Computed values

triclinic BC$_{7}$Na [P1] was studied in DFT (r2SCAN), where its density equals 1.95 g/cm³, its cohesive energy equals 6.81 eV/atom and its states at Fermi level equals 0.032 per eV per atom.
Within r2SCAN+U+rVV10, CrCl2 [C2/m] is found to have a density of 3.01 g/cm³ and an energy above competing phases of -79 meV/atom. In the lab, CrCl2 (Pnnm) shows a density of 2.88 g/cm³ (298 K).
A (0001)-oriented surface of trigonal HfLaO$_{6}$Ta [P312] (against: SiC) was studied in HSE06, as a correction to r2SCAN (remark: about 2.2 eV more on a face of like energy), where its ionisation energy by HSE06 equals 5.90 eV and its electron affinity by HSE06 equals -0.07 eV.
monoclinic In$_{2}$O$_{7}$Si$_{2}$ [P2$_{1}$/c] was studied in derived from a search for surface states (r2SCAN), where its share of the crystal's semilocal gap that the face keeps equals 84 %.
A (100)-oriented surface of orthorhombic AgCsSTe$_{2}$Zr [Pnma] was studied in r2SCAN+rVV10, where its surface energy equals 0.32 J/m².
rhombohedral Ca$_{3}$CuGa$_{2}$P$_{3}$S [R-3m] (elements: metals) was studied in DFT (r2SCAN), where its energy of the cheapest swap of two unlike atoms equals 2.07 eV.
rhombohedral As$_{6}$Sn$_{2}$Sr$_{3}$Th$_{2}$ [R-3m] was studied in hybrid DFT (HSE06), where its theoretical least direct gap equals 0.65 eV.
Within DFT (r2SCAN), hexagonal BaCa$_{2}$H$_{6}$ [P-62m] is found to have a density of 2.93 g/cm³, an energy above competing phases of 52 meV/atom and a cohesive energy of 2.86 eV/atom.
Within r2SCAN+rVV10, Cu2GaAlSe2S2 [C2] is found to have a magnetic moment of 0.00 μB per atom.
trigonal BaLa$_{2}$O$_{4}$ [P3m1] was studied in r2SCAN+rVV10, where its density equals 6.46 g/cm³, its energy above competing phases equals 37 meV/atom and its cohesive energy equals 6.61 eV/atom.
Within r2SCAN+rVV10, rhombohedral Ba$_{3}$SSe$_{3}$Sn [R3m] is found to have a density of 4.89 g/cm³, an energy above competing phases of 18 meV/atom and a cohesive energy of 4.59 eV/atom.
monoclinic Cu$_{4}$Dy$_{4}$K$_{2}$S$_{9}$ [C2/m] was studied in hybrid DFT (HSE06), where its bulk modulus in HSE06 equals 57 GPa, its shear modulus in HSE06 equals 34 GPa and its Young's modulus in HSE06 equals 85 GPa.
A (001)-oriented surface of monoclinic LiMgNiZn$_{3}$ [C2] was studied in DFT (r2SCAN) (remark: on (001), nearest to Ni), where its barrier to splitting gaseous H2 in r2SCAN equals 0.35 eV.
Within DFT (r2SCAN), trigonal As$_{2}$HgO$_{6}$ [P-31m] is found to have a density of 7.16 g/cm³, an energy above competing phases of -55 meV/atom and a cohesive energy of 3.72 eV/atom.
Within DFT (LDA), a (211)-oriented surface of cubic LaPd$_{3}$S$_{4}$ [Pm-3n] is found to have a surface energy of 0.95 J/m².
Fe3NiAl4 [P4/mmm] (pair: Fe Ni) was studied in a learned potential, in random cells that it relaxed and DFT didn't, where its ordering energy by a learned potential, in cells that it relaxed and DFT didn't equals -1 meV per atom.
Within r2SCAN+U+rVV10, a (0001)-oriented surface of rhombohedral O$_{12}$Sb$_{2}$W$_{3}$ [R32] is found to have an ionization energy of 6.69 eV.
tetragonal Se$_{5}$Zr$_{4}$ [I4/m] was studied in DFT (r2SCAN), where its formation energy equals -1.45 eV per atom.
trigonal Ge$_{3}$Mn$_{2}$O$_{18}$Sr$_{6}$Ti [P3m1] was studied in DFT (r2SCAN), where its magnetic moment equals 0.00 μB per atom.
monoclinic BaGe [P2$_{1}$/c] was studied in DFT (r2SCAN), where its density equals 5.30 g/cm³, its energy above competing phases equals 61 meV/atom and its cohesive energy equals 3.61 eV/atom.
triclinic O$_{12}$Te$_{3}$W [P-1] was studied in an optimally tuned hybrid with spin-orbit coupling, where its theoretical band gap equals 4.25 eV.
Within r2SCAN+rVV10, GaAlSe3 [Cmc21] is found to have a density of 4.84 g/cm³, an energy above competing phases of 16 meV/atom and a cohesive energy of 3.80 eV/atom.
Within rev-vdW-DF2, trigonal PdTe$_{2}$ [P-3m1] is found to have a magnetic moment of 0.00 μB per atom.
Within DFT (r2SCAN), tetragonal ordered Nb$_{2}$Se$_{0.5}$S$_{0.5}$ [P4mm] is found to have a magnetic moment of 0.00 μB per atom.